First-principles data

| Formula | Case | Functional | Remark | Core-level Al 2p3/2 binding energy (from the vacuum level of the adsorbate-free surface, calibrated to one measured line) [eV] |
|---|---|---|---|---|
| AlN(0001), with three F for every four top Al atoms | surface Al atom (bonded to 3 N and F; 1.8 Å below the adsorbate-free surface's top heavy atom) beside reacted AlCl3 (split into AlCl2 (on Al and F) and Cl (on Al)), coverage 1.00 per nm² | r2SCAN ΔSCF on r2SCAN+rVV10 geometries | its lab check passed, but had no case like this; the slab has an unscreened polarization field; the slab's own field lowers the top's lines by roughly 0.55 eV against the substrate's; its calibration, in a metal, may not carry over; other products may be lower | 80.95 |